Q: What does LAK give for KP$_{2}$Rh$_{2}$ [I4/mmm] (r2SCAN-optimized geometry)?
A: The mean Fermi velocity is 6.12 ×10⁵ m/s.

Q: What does DFT (PBEsol) give for PtSb$_{2}$Zr$_{6}$ [P$\bar{6}$2m] (r2SCAN-optimized geometry)?
A: The mean Fermi velocity is 3.49 ×10⁵ m/s.

Task: estimate the DFT (PBEsol) result for B$_{4}$LuRh$_{4}$ [P4$_{2}$/nmc] (r2SCAN-optimized geometry).
Answer: mean Fermi velocity 3.76 ×10⁵ m/s

Q: What does r2SCAN with spin–orbit coupling give for Cd$_{2}$Ga$_{2}$Sr [I4/mmm] (r2SCAN-optimized geometry)?
A: The mean Fermi velocity is 9.64 ×10⁵ m/s.

Task: estimate the DFT (r2SCAN) result for B$_{6}$Nb$_{5}$ [Cmmm] (crystal structure from r2SCAN, cell edges a, c, b in order of increasing length).
Answer: mean Fermi velocity 6.52 ×10⁵ m/s

Task: estimate the LAK result for orthorhombic Cu$_{2}$GeSe$_{3}$ (crystal structure from r2SCAN, cell edges a, c, b in order of increasing length) (remark: its Fermi surface is small, so slight doping could change this greatly; it has a gap, or nearly one, in some functional, so may be no metal).
Answer: mean Fermi velocity 3.17 ×10⁵ m/s

Task: estimate the DFT (r2SCAN) result for Ca2InN [Cmcm] (r2SCAN structure, axes a < c < b).
Answer: mean Fermi velocity 5.33 ×10⁵ m/s

Task: estimate the r2SCAN with spin–orbit coupling result for YCoSi2 [Cmcm] (r2SCAN structure, axes c < a < b).
Answer: mean Fermi velocity 5.69 ×10⁵ m/s

Task: estimate the hybrid DFT (HSE06) result for γ2-CoZn$_{13}$ (r2SCAN-relaxed structure, c < b < a).
Answer: mean Fermi velocity 11.2 ×10⁵ m/s

Q: What does hybrid DFT (HSE06) give for CaIn2 [P63/mmc] (r2SCAN structure)?
A: The mean Fermi velocity is 7.07 ×10⁵ m/s.

Q: What does r2SCAN with spin–orbit coupling give for γ-CMo [P$\bar{6}$m2] (r2SCAN-optimized geometry)?
A: The mean Fermi velocity is 6.09 ×10⁵ m/s.

Task: estimate the r2SCAN with spin–orbit coupling result for Sc2Rh5GaB2 [P4/mbm] (r2SCAN structure).
Answer: mean Fermi velocity 3.85 ×10⁵ m/s

Task: estimate the DFT (PBEsol) result for Au$_{4}$Lu [I4/m] (r2SCAN-optimized geometry).
Answer: mean Fermi velocity 8.68 ×10⁵ m/s

Q: What does DFT (PBEsol) give for BrCY [C2/m] (r2SCAN-relaxed structure, b < a < c) (remark: without dispersion, so weakly bound layers or chains may lie too far apart)?
A: The mean Fermi velocity is 6.73 ×10⁵ m/s.

Q: What does LAK give for V2C [Pbcn] (r2SCAN structure, axes a < c < b)?
A: The mean Fermi velocity is 2.65 ×10⁵ m/s.

Task: estimate the DFT (r2SCAN) result for pyrite-type CuTe$_{2}$ (r2SCAN-optimized geometry).
Answer: mean Fermi velocity 4.49 ×10⁵ m/s

Q: What does LAK give for GeOsSc [P$\bar{6}$2m] (r2SCAN-optimized geometry)?
A: The mean Fermi velocity is 5.21 ×10⁵ m/s.

Q: What does r2SCAN with spin–orbit coupling give for LaIrIn2 [Cmcm] (r2SCAN structure, axes a < c < b)?
A: The mean Fermi velocity is 5.12 ×10⁵ m/s.

Task: estimate the DFT (r2SCAN) result for C15 HfW$_{2}$ (r2SCAN-optimized geometry).
Answer: mean Fermi velocity 7.03 ×10⁵ m/s

Task: estimate the DFT (r2SCAN) result for Ge$_{3}$Lu$_{3}$Ru$_{2}$ [Cmcm] (r2SCAN-optimized geometry with lattice parameters a < b < c).
Answer: mean Fermi velocity 3.61 ×10⁵ m/s

Q: What does LAK give for Pd5B2 [C2/c] (r2SCAN structure, axes b < c < a)?
A: The mean Fermi velocity is 5.66 ×10⁵ m/s.

Task: estimate the LAK result for Ti5Si3 [P63/mcm] (r2SCAN structure).
Answer: mean Fermi velocity 2.97 ×10⁵ m/s

Task: estimate the LAK result for CaLiSn [P$\bar{6}$m2] (r2SCAN-optimized geometry).
Answer: mean Fermi velocity 4.76 ×10⁵ m/s

Task: estimate the DFT (PBEsol) result for Al$_{2}$Ni$_{6}$Y$_{3}$ [Im$\bar{3}$m] (r2SCAN-optimized geometry).
Answer: mean Fermi velocity 2.57 ×10⁵ m/s